Boltzmann equation in r²SCAN+rVV10 predicts that tetragonal RbNaCdSe₂ (I4̄m2) (temperature: 300) has an average lattice thermal conductivity at 300 K from the Boltzmann transport equation with r2SCAN of 1.05 W/m-K, a smallest eigenvalue of the κL tensor at 300 K (r2SCAN-BTE) of 0.66 W/m-K, a ratio of largest to smallest principal lattice thermal conductivity at 300 K from the phonon Boltzmann equation at the r²SCAN level of 1.89, an average relative linewidth ⟨Γ/ω⟩ at 300 K from the r2SCAN phonon Boltzmann equation of 3.1 % and a relative coherence contribution to the lattice thermal conductivity at 300 K (BTE, r2SCAN) of 6 %.

Boltzmann equation in r²SCAN+rVV10 predicts that orthorhombic Li₂NiO₂ (Immm) (temperature: 300) has an average lattice thermal conductivity at 300 K from the Boltzmann transport equation with r2SCAN of 35.11 W/m-K.